First-principles data

HSE06 hybrid DFT predicts that CGd₃Sn (space group Pm3̄m) (same cell size and shape as Gd₃SnO) has a magnetic moment of 4.34 Bohr magnetons per atom.